According to PBEsol on HSE06 geometries, C on B's site next to a vacancy of B in BN [F-43m] (charge 0, spin 1, about Cs symmetry, nucleus: B with 4 N at 1.52 to 1.59 Å, 3.05 Å from the atom with the most spin, mean of 2 alike) has an isotropic component of the boron-11 hyperfine interaction of -5.28 MHz, a dipolar hyperfine coupling T of ¹¹B (A∥ = a_iso + 2T) of 1.28 MHz, a CQ(¹¹B) of -0.45 MHz and a Voronoi spin population of the atom of 0.002 electrons.